crystal & symmetry & case & theory & remark & result \\
\hline
ordered Sn₀.₁Ge₀.₇Si₀.₂ & Cm & neutral Ge-on-Si antisite defect (next to 3 Ge and 1 Sn), 40-atom cell & r2SCAN & - & mean density of states in a window of roughly ±0.4 eV centred on EF 0.039 states/eV per atom \\
γ-brass Ag₅Zn₈ & - & - & LDA & doubtful: the k-mesh, or the interpolation on it, may be too coarse & mean density of states in a window of roughly ±0.4 eV centred on EF 0.197 states/eV per atom \\
KNb4O5F & P4/mmm & B substituting for O (4-fold site), 20% B & LDA & - & mean density of states in a window of roughly ±0.4 eV centred on EF 0.426 states/eV per atom \\
molybdenum ditelluride (MoTe₂) & P2₁/m & - & r²SCAN+D3(BJ) & - & mean density of states in a window of roughly ±0.4 eV centred on EF 0.297 states/eV per atom \\
CuZnSe₂ & R3m & substitutional Ga on the Cu site, 1 in 7 & SCAN & - & mean density of states in a window of roughly ±0.4 eV centred on EF 0.426 states/eV per atom \\
WTiSiGe & Pmm2 & neutral vacancy on the Ge sublattice (next to 2 Ge, 4 Si, 4 Ti and 2 W), 32-atom cell & PBEsol & - & mean density of states in a window of roughly ±0.4 eV centred on EF 0.540 states/eV per atom \\
MoReS₂Se₂ & P1 & substitutional N on the S site (site 4 of 4), 1 in 8 & PBE+D3(BJ) & - & mean density of states in a window of roughly ±0.4 eV centred on EF 0.351 states/eV per atom \\
orthorhombic silver(II) fluoride & - & - & PBE+D3(BJ) & - & mean density of states in a window of roughly ±0.4 eV centred on EF 0.560 states/eV per atom \\
Zr2CS MAX phase & P63/mmc & neutral S interstitial, 32-atom cell & PBE & - & mean density of states in a window of roughly ±0.4 eV centred on EF 0.258 states/eV per atom \\
Ti₂NbAl₉ & P-1 & - & PBE & doubtful: it relaxed to a cell whose proportions differ from the given one's by over 8% & mean density of states in a window of roughly ±0.4 eV centred on EF 0.367 states/eV per atom \\
TaMoS2Se2 & P3m1 & neutral S vacancy (next to 3 Ta), 24-atom cell & PBE+D3(BJ) & doubtful & mean density of states in a window of roughly ±0.4 eV centred on EF 0.329 states/eV per atom \\
TaRu₂Al & P4/mmm & substitutional Ge on the Al site, 12.5% Ge & PBE & doubtful & mean density of states in a window of roughly ±0.4 eV centred on EF 0.345 states/eV per atom \\
In₂GaAs₂Sb & P3m1 & - & SCAN & - & mean density of states in a window of roughly ±0.4 eV centred on EF 0.083 states/eV per atom \\
NaAlTe₂ & Amm2 & substitutional Bi on the Te site (4-fold site), 1 in 18 & PBE+D3(BJ) & - & mean density of states in a window of roughly ±0.4 eV centred on EF 0.365 states/eV per atom \\
SrPtAs & P6₃/mmc & - & AM05 & doubtful & mean density of states in a window of roughly ±0.4 eV centred on EF 0.503 states/eV per atom \\
ordered Sn₀.₄Ge₀.₃Si₀.₃ & Imm2 & - & PBE & - & mean density of states in a window of roughly ±0.4 eV centred on EF 0.105 states/eV per atom \\
Mn₂IrCoGe₂ & P-6m2 & - & r2SCAN & - & mean density of states in a window of roughly ±0.4 eV centred on EF 0.483 states/eV per atom; spin polarization around the Fermi energy -15.50 %; largest local magnetic moment (spin contribution) 3.516 μ_B \\
NbMoSe₂Te₂ & P-6m2 & - & optB88-vdW & doubtful & mean density of states in a window of roughly ±0.4 eV centred on EF 0.495 states/eV per atom \\
V₃MoO₈ & Immm & - & LDA & - & mean density of states in a window of roughly ±0.4 eV centred on EF 0.666 states/eV per atom; largest local magnetic moment (spin contribution) 0.000 μ_B \\
ordered In₀.₅Ga₀.₅P₀.₅Sb₀.₅ & P3m1 & neutral In-on-Sb antisite defect, 36-atom cell & PBEsol & - & mean density of states in a window of roughly ±0.4 eV centred on EF 0.200 states/eV per atom \\
Fe₄Co & R-3m & - & PBE & doubtful & mean density of states in a window of roughly ±0.4 eV centred on EF 0.681 states/eV per atom \\
IrWO5 & Pm & - & revPBE & - & mean density of states in a window of roughly ±0.4 eV centred on EF 0.285 states/eV per atom; largest local magnetic moment (spin contribution) 0.000 μ_B \\
Ta₃CrSe₈ & - & 2D slab & PBEsol & - & mean density of states in a window of roughly ±0.4 eV centred on EF 0.337 states/eV per atom; spin polarization around the Fermi energy -17.27 %; largest local magnetic moment (spin contribution) 1.857 μ_B \\
TaMoS₂Te₂ & P-6m2 & neutral vacancy on the Mo sublattice, 24-atom cell & PBE & - & mean density of states in a window of roughly ±0.4 eV centred on EF 0.841 states/eV per atom \\